Computed values

| Formula | Symmetry | Functional | Theoretical VBM–CBM gap [eV] |
|---|---|---|---|
| CuGeHY | P6̄m2, No. 187 | r2SCAN | 0.00 |